Simulation summary

formula & space group & case & functional & calculated bandgap energy [eV] \\
\hline
ordered AgTa0.5Nb0.5O3 & R3 & +1.5% biaxial strain in the (0001) plane & PBE & 2.07 \\